| formula | system | functional | remark | result |
|---|---|---|---|---|
| V_O + N near the interface of a-Al2O3 on a-InGaZn4O7 | 6.4 Å into the amorphous InGaZn4O7 from interface 1 | HISS | one site in one model; includes a wider rearrangement of the stack; the same calculation in HSE06 missed its lab check | trap energy ET − EV for the +3/+2 transition, with respect to the a-InGaZn4O7 valence band 1.65 eV; trap energy ET − EV for the +2/+1 transition, with respect to the a-InGaZn4O7 valence band 1.91 eV; trap energy ET − EV for the +2/-1 transition, with respect to the a-InGaZn4O7 valence band 1.95 eV; trap energy ET − EV for the +1/-1 transition, with respect to the a-InGaZn4O7 valence band 1.98 eV |
| an O vacancy with added N near the interface of amorphous HfO2 on amorphous InGaZn4O7 | 1.0 Å into the amorphous HfO2 from interface 1 | r²SCAN | one site in one model; the glass itself may hold the carrier; includes a wider rearrangement of the stack; the same calculation in HSE06 missed its lab check | trap energy ET − EV for the +2/+1 transition, with respect to the a-InGaZn4O7 valence band 1.10 eV; trap energy ET − EV for the +1/-1 transition, with respect to the a-InGaZn4O7 valence band 1.25 eV |